DFT results

Task: estimate the r²SCAN+rVV10 result for La3ScS6 (R-3).
Answer: K/G 3.46, longitudinal acoustic velocity 4.70 km s⁻¹, transverse elastic wave velocity vt 2.15 km s⁻¹, mean acoustic wave velocity 2.42 km s⁻¹, Debye temperature (ΘD) 239 K and minimum lattice thermal conductivity 0.55 W/mK